Computed values

amorphous InGaZnO4 with 6.9 OH per nm², surface In atom (bonded to 4 O, and to Cl of the adsorbate; 1.3 Å below the adsorbate-free surface's top heavy atom) beside reacted SiMe3Cl (split into C3H9Si (on O) and Cl (on In)), coverage 0.86 per nm²
functional: PBEsol ΔSCF on r2SCAN+rVV10 geometries
remark: its lab check passed, but had no case like this; one small patch, and a learned potential made the glass; the surface is metastable, as it has a lower form; its calibration, in a metal, may not carry over; other products may be lower
In 3d5/2 binding energy (referenced to the vacuum level of the adsorbate-free surface, calibrated to one measured line): 449.54 eV

hydroxyl-terminated bixbyite In2O3(111) with 3.4 bridging OH groups per square nanometer, surface In atom (bonded to 5 O, and to S of the adsorbate; 1.4 Å below the adsorbate-free surface's top heavy atom; one of 2 alike) beside the adsorbed product of the step OH* + EtSH → SEt* + H2O, surface coverage 0.56 nm⁻²
functional: r2SCAN ΔSCF on r2SCAN+rVV10 geometries
remark: its lab check passed, but had no case like this; its calibration, in a metal, may not carry over; the product may have lower forms
In 3d5/2 binding energy (referenced to the vacuum level of the adsorbate-free surface, calibrated to one measured line): 448.38 eV